Calculated properties

* beta-acetonitrile (C$_2$H$_3$N) (Cmc2$_1$), +3% uniaxial strain parallel to [010]: DFT-LDA theoretical lowest direct bandgap 6.633 eV
* orthorhombic Ba$_2$CdBi$_2$ (Cmc2$_1$), fixed Ba$_2$MgBi$_2$ cell: HSE06 hybrid DFT theoretical lowest direct bandgap 0.449 eV
* BiAsS3 (R3m), on the lattice of BiAsSe3: HISS+SOC theoretical lowest direct bandgap 1.358 eV
* tetragonal CdSnZn$_2$Te$_4$ (I-4): DFT (PBEsol) theoretical lowest direct bandgap 1.269 eV
* triclinic C$_4$H$_9$NO$_2$Se (P-1): DD-r2SCANH theoretical lowest direct bandgap 6.956 eV
* trigonal ordered Mg$_{0.25}$Zn$_{0.75}$S$_{0.75}$Te$_{0.25}$ (P3m1), shear strain of +4.5% between the [0001] and [1-100] directions: PBEsol0 theoretical lowest direct bandgap 1.910 eV
* CO2 (Cmce), at 2 GPa: PBE0 theoretical lowest direct bandgap 10.19 eV
* orthorhombic Pb$_3$SnSe$_3$Te (Amm2), -3% biaxial strain parallel to (001): TASK theoretical lowest direct bandgap 0.485 eV
* orthorhombic CsMg$_2$Hg$_2$As$_3$ (Pmmm): TASK theoretical lowest direct bandgap 0.761 eV
* trigonal ordered Ga$_{1.5}$Al$_{1.5}$P$_2$N (P3m1): HSE06 hybrid DFT theoretical lowest direct bandgap 0.632 eV
* orthorhombic RbAuS$_2$ (Cmcm): HSE06 hybrid DFT theoretical lowest direct bandgap 2.425 eV
* tetragonal Bi$_2$O$_2$Te (I4/mmm), shear strain of +4.5% between the [100] and [001] directions: HSE12s theoretical lowest direct bandgap 1.672 eV
* tetragonal ordered W$_{0.75}$Mo$_{0.25}$O$_3$ (I4mm), +2% biaxial strain parallel to (110): HSE06 hybrid DFT theoretical lowest direct bandgap 1.440 eV, energy relative to the unstrained structure 6.714 meV per atom, mean biaxial stress (tension positive) 4.008 GPa
* monoclinic YCuPbS$_3$ (P2$_1$/m): DD-PBE0+SOC theoretical lowest direct bandgap 2.203 eV
* trigonal GaB$_2$N$_2$P (P3m1): MN15 theoretical lowest direct bandgap 3.100 eV
* orthorhombic C$_6$H$_4$BrN$_3$ (Fdd2): DD-r2SCANH+SOC theoretical lowest direct bandgap 4.916 eV
* rhombohedral Na$_2$CrO$_4$ (R-3): rVV10 theoretical lowest direct bandgap 2.912 eV
* triclinic C$_4$Cl$_4$S$_3$ (P-1): PBE0 theoretical lowest direct bandgap 4.046 eV
* tetragonal MgScAlTe$_4$ (I-4), +1% uniaxial strain parallel to [110]: DFT-LDA theoretical lowest direct bandgap 1.560 eV
* K2PbCd2Te4 (C2/m), -1% uniaxial strain along [100]: HSE06 hybrid DFT theoretical lowest direct bandgap 2.142 eV, energy relative to the unstrained structure 0.497 meV per atom, σ$_{uniaxial}$ (tensile > 0) -0.379 GPa
* orthorhombic ordered Ba$_{0.5}$Ca$_{0.5}$ZrO$_3$ (Amm2): HSE06@PBE theoretical lowest direct bandgap 5.647 eV
* orthorhombic Li$_9$BiSb$_2$ (Immm): DFT-LDA theoretical lowest direct bandgap 0.732 eV
* trigonal Mg$_2$SiS$_4$ (P-3m1), uniaxial ε_[11-20] = +2%, ε$_⊥$ = 0: HSE06 hybrid DFT theoretical lowest direct bandgap 3.283 eV, energy relative to the unstrained structure 1.550 meV per atom, σ$_{uniaxial}$ (tensile > 0) 1.482 GPa
* tetragonal LiAg$_2$TaSe$_4$ (P-42m): AM05 theoretical lowest direct bandgap 1.627 eV